Crystal & Symmetry & Case & experimental value & Method & Remark & γ$_{surf}$ [J/m2] \\
\hline
Ga3Sn & Cm & (010) surface, 10.5 Å film & - & PBE & - & 0.28 \\
CaMgC$_{4}$ & Cm & (010)-oriented surface, 5.5 Å slab & - & PET-OMAD-S (machine-learned potential) & - & 0.60 \\
Ba4Sr & I4/m & (100) surface, 10.8 Å film & - & PBE & - & 0.60 \\
MgIn3 & I4/mmm & (100) surface, 6.9 Å film & - & PBE & - & 0.45 \\
BaCr$_{2}$As$_{2}$ & I4/mmm & (101)-oriented surface, 3.8 Å slab & - & PBEsol & not the ground state & 1.11 \\
Nb$_{2}$Mo$_{3}$ & C2/m & (100)-oriented surface, 19.4 Å slab & - & rev-vdW-DF2 & - & 3.19 \\
WMo$_{4}$ & Fmmm & (010)-oriented surface, 4.4 Å slab & - & EAM (force field) & - & 2.24 \\
In2GaP2As & Imm2 & (100) surface, 6.2 Å film & - & LDA & doubtful: it includes the strain energy of another functional's geometry & 0.85 \\
GaAlAs$_{2}$ & P3m1 & (11$\bar{2}$0)-oriented surface, 8.0 Å slab & - & r2SCAN+D4 & - & 0.82 \\
Si2CGe & Pmn21 & (100) surface, 10.1 Å film & - & revPBE & doubtful: it includes the strain energy of another functional's geometry & 0.79 \\
In$_{3}$PAsSb & Imm2 & (100)-oriented surface, 6.5 Å slab & - & r²SCAN & - & 0.58 \\
Co$_{2}$ZrSi$_{2}$ & I4/mmm & (100)-oriented surface, 3.7 Å slab & - & r²SCAN & doubtful: it includes the strain energy of another functional's geometry & 2.60 \\
Zr$_{3}$NbC$_{4}$ & R$\bar{3}$m & (11$\bar{2}$0)-oriented surface, 4.9 Å slab & - & LDA & doubtful: it includes the strain energy of another functional's geometry & 3.79 \\
LaCuOSe & P4/nmm & (100)-oriented surface, 6.0 Å slab & - & r²SCAN & - & 0.85 \\
Ti & Fm-3m & (110) surface, 8.6 Å film & Ti (phase not stated): mean surface energy = 1.69 J/m² (at melting point) & PBE & doubtful: it includes the strain energy of another functional's geometry & 1.85 \\
SrInAl$_{2}$Sb & P3m1 & (11$\bar{2}$0)-oriented surface, 4.5 Å slab & - & PBE & doubtful: it includes the strain energy of another functional's geometry & 0.44 \\
AuSb2 & Pa-3 & (001) surface, 6.7 Å film & - & PBE+D4 & doubtful: it includes the strain energy of another functional's geometry & 0.77 \\
TiN & P$\bar{6}$m2 & (11$\bar{2}$0)-oriented surface, 7.2 Å slab & - & PET-OMat-S (machine-learned potential) & - & 2.15 \\
La2Sb & I4/mmm & (100) surface, 4.7 Å film & - & PET-OMat-S (machine-learned potential) & - & 0.66 \\
NbTi & Cmmm & (100)-oriented surface, 9.7 Å slab & - & PBE & doubtful: it includes the strain energy of another functional's geometry & 1.91 \\
Al$_{2}$O$_{3}$ & R3m & (11$\bar{2}$0)-oriented surface, 7.5 Å slab & Al2O3 (phase not stated): mean surface energy = 0.905 J/m² (face) & LDA & doubtful: it includes the strain energy of another functional's geometry & 2.22 \\
FeB-type TiSi & Pnma & (100)-oriented surface, 13.1 Å slab & - & LDA & doubtful: it includes the strain energy of another functional's geometry & 2.63 \\
TaNbW$_{2}$Si$_{8}$ & Cmm2 & (010)-oriented surface, 4.0 Å slab & - & PBE & doubtful: it includes the strain energy of another functional's geometry & 2.21 \\
La$_{2}$FeO$_{2}$S$_{2}$ & C2/m & (010)-oriented surface, 7.8 Å slab & - & PET-OMat-S (machine-learned potential) & - & 0.82 \\